Rb2Ag2PuSe4 (C2/m); r2SCAN+rVV10; Pu spin moment magnitude (with SOC) 4.10 μ_B
ZrCo4Si2 (P42/mnm); DFT (r2SCAN); d ln M/d ln V 1.93; K 177 GPa
AuRu₂O₃F₆ (Cm); DFT (r2SCAN); magnetic moment per atom 0.08 μB per atom
Sc₄Pd₂CuGa (R-3m); DFT (r2SCAN); partial DOS of Sc 3d states at E_F per eV and Sc atom 0.68; partial DOS of Pd 4d states at E_F per eV and Pd atom 0.19; partial DOS of Cu 3d states at E_F per eV and Cu atom 0.079; partial DOS of Ga 4s states at E_F per eV and Ga atom 0.033; partial DOS of Ga 4p states at E_F per eV and Ga atom 0.29